Calculated properties

According to GGA-PBEsol, Zn2Cd2S3Te [P3m1] has a Hill shear modulus of 19.71 GPa, a modulus of elasticity (Hill average) of 53.13 GPa, a C11 of 81.34 GPa, a C12 of 44.96 GPa, a C13 of 40.06 GPa and a C33 of 114.7 GPa.
At the GGA-PBEsol level, TiSi5C6 [P3m1] shows a Hill shear modulus of 108.0 GPa, a modulus of elasticity (Hill average) of 276.4 GPa, a C11 of 435.8 GPa, a C12 of 112.3 GPa and a C13 of 83.90 GPa.